Formula & Symmetry & System & Method & Result & experiment \\
\hline
Si & Ia-3 & -3% uniaxial strain along [110] & r²SCAN & density ρ 2.589 g/cm³; average distance from each atom to its closest neighbor 2.314 Å; shortest center-to-vertex distance in the Si coordination polyhedron 2.311 Å; longest Si–X distance (X = first-shell neighbor) 2.391 Å; strain averaged over the two transverse directions 0.561 % & Si (Si-III (gamma), cubic, Ia-3): density 2.559 g/cm³ (metastable, after pressure release) \\
ordered In$_{0.5}$Al$_{0.5}$As & P3m1, no. 156 & - & PBEsol & density ρ 4.753 g/cm³; average distance from each atom to its closest neighbor 2.518 Å; cell parameter a 4.149 Å; cell parameter along the c axis 13.67 Å; mean distance d$_{avg}$ of the 4 nearest atoms from the As site 2.550 Å & - \\